PBE0-D3(BJ)//ωB97X-D3(BJ) gives the gas-phase dissociative ionization e⁻ + PO(OMe)2 → P(OMe)2 + O⁺ + 2 e⁻ (remark: not checked against measurements) a thermochemical threshold energy at 0 K of 19.16 eV.

ωB97M-V/SMD//B3LYP-D4 predicts that the fifth transition state in the aqueous cleavage of the Si-N bond of SiF3-N(SiH3)2 (a cluster model of silicon nitride) by F⁻ with NH4⁺ (3 further explicit waters, etchant at 1 mol/L, its parts already together, associative path; at this point: Si-N breaks) has a Si-N Wiberg bond order (bond to the leaving group) of 0.12, an intrinsic atomic orbital charge on the central Si of 2.00 e and an intrinsic atomic orbital charge on the leaving N of -1.15 e.

scalar-relativistic PBE0 predicts that an isolated system of one neutral sodium atom and one neutral zinc atom (lowest state found, referenced to the free atoms) (remark: not checked against measurements) has an interaction energy (0.15 Å apart) of 11037.2 eV, an interaction energy (0.2 Å apart) of 6321.5 eV, an interaction energy (0.25 Å apart) of 4039.2 eV, an interaction energy (0.3 Å apart) of 2653.9 eV, an interaction energy (0.35 Å apart) of 1788.1 eV and an interaction energy (0.4 Å apart) of 1245.0 eV.

rev-vdW-DF2 gives the reaction Ir(CH3C(O)CC(CH3)O)(acac)2* → Ir(acac)2* + CH3C(O)CC(CH3)O* on Ir(111) (acac: acetylacetonate) a Ir-O distance in the transition state (breaking bond) of 3.27 Å, a magnitude of the transition state's imaginary frequency (rigid slab) of 91 cm-1, a net Bader charge on the adsorbate in the transition state of -1.03 e and a zero-point correction to the forward barrier of -0.04 eV.

RPBE ΔSCF on r2SCAN+rVV10 geometries gives an O atom (in C8H10O2Ru; bonded to C, and to W of the surface) of reacted tricarbonyl(2,3-dimethylbutadiene)ruthenium (split into C8H10O2Ru (on W) and CO (on W)) on bare W(110) (coverage 0.88 per nm²) (remark: not checked against measurements; other products may be lower) a core-level O 1s binding-energy shift (relative to O bonded to C in gaseous Ru(dmbd)(CO)3, after adding the adsorbate-free surface's work function) of -3.48 eV.

HSE06-D3(BJ) on r2SCAN+rVV10 geometries gives a 4-layer stack of WS2 in AbA CaC AcA CaC stacking (sites lettered from the bottom, anions in capitals) (remark: not checked against measurements) an electrostatic potential step (vacuum above minus below) of 48.7 mV and an out-of-plane 2D polarization (positive upward) of 0.431 pC/m.

DFT (r2SCAN) gives Si-site Nb in beta-Si₃N₄ in P6₃/m, no. 176 (in the q = +1 charge state) a distance from Nb to N (the 2 nearest N) of 1.91 Å, a stretching force constant between Nb and N (the 2 nearest N) of 21.8 eV/Å², a distance from Nb to N (the 3rd to 4th nearest N) of 1.92 Å and a stretching force constant between Nb and N (the 3rd to 4th nearest N) of 20.0 eV/Å².

RPBE//rev-vdW-DF2 gives the reaction Ru(CH2CHCHCH2)(PhEt)* → Ru(CH2CHCHCH2)* + PhEt* on Ru(0001) precovered with 10.1 H per nm² (1.59 nm² cell, PhEt: ethylbenzene) (remark: the barrier may be far too high, as the path may not begin at the reactant's lowest pose; the search may have missed a lower arrangement of the layer; the clean surface was searched harder than the layer) an energy of the transition state less that on the clean surface, both relative to the gas of 0.92 eV.

DFT (r2SCAN) gives a Ga atom (bonded to 5 O; to 4 O without the defect; 2.56 Å from the defect) at an O vacancy holding two H (charge +2; as one H on metal and a hydroxyl; the missing O was bonded to 1 In and 2 Ga; nearest metals Ga at 1.9 Å, Ga at 2.1 Å, In at 2.3 Å, Zn at 2.9 Å and Zn at 3.1 Å) in amorphous-phase InGaZnO₄ (remark: such values missed their lab check; a learned potential made the glass; includes a lasting rearrangement of the glass) a quadrupole coupling C_Q of ⁷¹Ga of -28.8 MHz and a field-gradient asymmetry η of 0.89.

PBE0-D3(BJ) on r2SCAN+rVV10 geometries predicts that the reaction Zn-O + H2O → Zn-OH + H-O of one molecule with one Zn-O bond in vitreous Zn₂SiO₄ (attack at the Zn of one ZnO4 unit, on a typical 1.96 Å bond whose leaving O is linked to 1 Si and 2 Zn at 113° and 121° to it) (remark: barely checked against measurements; a learned potential made the glass; other bonds change too; probably about 0.2 eV too low, to judge by coupled cluster on molecules; the search is unsure in glasses with a metal) has a transition-state energy (relative to the free gas and the empty glass) of 0.80 eV and an activation barrier (from the molecule's lowest state beside the bond) of 1.09 eV.

r2SCAN-D4//ωB97X-D3(BJ) gives the gas-phase dissociative electron attachment e⁻ + Cu(acac)(PF3) → Cu(acac)⁻ + PF3 (acac: acetylacetonato) (remark: not checked against measurements) a thermochemical threshold energy at 0 K of 1.31 eV.

scalar-relativistic r2SCAN gives an isolated system of one neutral hydrogen atom and one neutral silicon atom (positive sign corresponds to δ+ on Si, lowest electronic state obtained) a dipole moment (0.6 Å apart) of -1.31 D, a dipole moment (0.7 Å apart) of -1.38 D, a dipole moment (0.8 Å apart) of -1.37 D, a dipole moment (0.9 Å apart) of -1.30 D, a dipole moment (1 Å apart) of -1.18 D and a dipole moment (1.1 Å apart) of -1.04 D.

DFT (r2SCAN) predicts that intragranular diffusion of O in bulk Rh (remark: this method missed its lab check) has a migration barrier of the interstitial O of 1.53 eV.

rev-vdW-DF2//r2SCAN+rVV10 gives the reaction 1/2 H2(g) → H(surface) on initially bare AlN(10-10), after adsorbing 8.6 H per nm² (0.93 nm² cell) (remark: not checked against measurements) a mean reaction energy (from zero up to this coverage) of -0.82 eV and a mean reaction energy (from 6.5 per nm² up to this coverage) of -0.87 eV.

PBE0-D3(BJ)//ωB97X-D3(BJ) gives the gas-phase electron-impact dissociative ionization SrBr₂ + e⁻ → Br⁺ + SrBr + 2e⁻ (remark: not checked against measurements) a thermochemical threshold energy at 0 K of 15.99 eV.

HSE06-D3(BJ)//r2SCAN+rVV10 gives the reaction O-H* + Ru(EtCp)2 → O-Ru(EtCp)* + EtCpH (Ru(EtCp)2 = bis(ethylcyclopentadienyl)ruthenium) at a full inhibitor layer of (3-aminopropyl)triethoxysilane (bound by APTES + H* → SiC7H18NO2* + C2H6O; 1.4 per nm²) on amorphous SiO2 with 4.1 OH per nm² (1.45 nm² cell) (remark: not checked against measurements; one patch of a glass that a learned potential made; the slab has a lower form) a reaction energy (from the separated reactants to the adsorbed products) of 1.35 eV.